Calculated properties

Crystal; Method; Remark; Electronic reaction energy ΔEr [eV]; Gibbs free energy change at 200 °C for gaseous reactants and products each at 1 bar [eV]; Gibbs free energy change at 300 °C for gaseous reactants and products each at 1 bar [eV]; Gibbs free energy change at 400 °C for gaseous reactants and products each at 1 bar [eV]
reaction 3 Mo(N(CH3)2)4(g) + SiH3CH3(g) → Mo3Si(s) + 12 CH3NCH2(g) + 7 H2(g) + CH4(g); r2SCAN+rVV10//rev-vdW-DF2; this method missed its lab check, putting depositions too far uphill; 9.37; -3.58; -5.86; -8.15
reaction 1/2 [RuCl2(CO)3]2(g) + SiH4(g) → Ru(s) + SiCl2(g) + 3 CO(g) + 2 H2(g); rev-vdW-DF2; this method missed its lab check, putting depositions too far uphill; 2.97; -0.40; -1.03; -1.66